Formula & Symmetry & Case & Theory & Remark & Substitution energy E$_{sub}$ [eV] \\
\hline
VZn3 & Pm-3m & Ga substituting for Zn, 1 in 24 & r2SCAN & - & -0.58 \\
6R-TaS$_2$ & R3m & $\mathrm{Br_{S}}$ (site 4 of 4), 1 in 16 & optB88-vdW & doubtful: it includes the strain energy of another functional's geometry & -0.04 \\
SiO$_2$ & P1 & $\mathrm{Ag_{Si}}$ (site 2 of 4), 1 in 8 & PBE & doubtful & 10.95 \\
AlB$_2$N$_3$ & I$\bar{4}$m2 & $\mathrm{Ge_{Al}}$, 1 in 5 & PBE+D3(BJ) & doubtful: it includes the strain energy of another functional's geometry & 5.13 \\
ordered In$_{0.5}$Ga$_{0.5}$P$_{0.5}$As$_{0.5}$ & R3m & $\mathrm{Te_{As}}$ (next to 4 Ga), 1 in 8 & LDA & doubtful: it includes the strain energy of another functional's geometry & 0.61 \\
Ti$_3$CN$_2$ & P$\bar{3}$m1 & $\mathrm{Zr_{Ti}}$ (next to 6 N), 1 in 12 & PET-MAD-S 1.6 (machine-learned potential) & - & 0.40 \\
ordered Cd$_{0.5}$Zn$_{0.5}$S$_{0.5}$Se$_{0.5}$ & R3m & $\mathrm{Te_{Se}}$, 1 in 7 & PET-OMAD-S+D3(BJ) (machine-learned potential) & - & 0.55 \\
YBi$_2$O$_4$Br & P4/mmm & $\mathrm{I_{Br}}$, 1 in 4 & PBEsol & - & 0.51 \\
α-Ta$_2$C & - & $\mathrm{W_{Ta}}$, 1 in 18 & PET-MAD-S 1.6 (machine-learned potential) & - & 0.96 \\
TiSiC$_2$ & P3m1 & $\mathrm{N_{C}}$ (site 6 of 6), 1 in 24 & PBEsol & - & -2.65 \\
TiSi$_2$TaC$_4$ & P3m1 & $\mathrm{Pb_{Ti}}$, 1 in 4 & PBEsol & doubtful: it includes the strain energy of another functional's geometry & 4.78 \\
BeCl$_2$ & C2/c & $\mathrm{S_{Cl}}$, 1 in 20 & MACE-MPA-0+D3(BJ) (machine-learned potential) & - & 2.80 \\